Formula  Case  Theory  Remark  Initial-state part of the C 1s shift (relative to C bonded to 2 H, O and C in gaseous APTES, after adding the adsorbate-free surface's work function) [eV]
(2×2)-O/Ru(0001) (0.25 ML, hcp hollow)  C atom (bonded to 2 H, O and C; one of 3 alike) of intact adsorbed (3-aminopropyl)triethoxysilane, coverage = 0.57/nm2  r2SCAN ΔSCF on r2SCAN+rVV10 geometries  not checked against measurements  1.76